Calculations on a neutral Ru vacancy in RuBe2H6 (space group C2/m) with r2SCAN yield a change of the net moment by a vacancy of 0.00 μB. Calculations on a neutral La vacancy in IrLa₂Te (space group R3̄m) with r2SCAN+rVV10 yield a change of the net moment by a vacancy of 0.00 μB. Calculations on a neutral O vacancy in LaIn₅B₆O₁₈ (space group P3̄) with r2SCAN yield a change of the net moment by a vacancy of 0.00 μB. With r2SCAN, we obtain for a neutral N vacancy in Zr₇CuLi₁₃N₁₄ (space group P3) a change of the net moment by a vacancy of 0.00 μB.